Calculated properties

Q: What does GLLB-SC give for SrBaPbF6 (space group P3m1, no. 156)?
A: The mean electron mass is 1.21 m_e.